the reaction NH3* → NH2* + H* on Mo(110) precovered with 7.1 F per nm², 1.12 nm² cell | RPBE//rev-vdW-DF2 (remark: the barrier may be too high, as the path starts above the reactants' lowest state; the layer rearranges into a higher form than its reference, and a lower one may exist) | activation energy from the adsorbed reactant: 1.19 eV | reverse activation barrier from the separately adsorbed products: 1.33 eV | transition-state destabilisation relative to the clean surface, both energies referenced to the gas (positive = less stable): 0.41 eV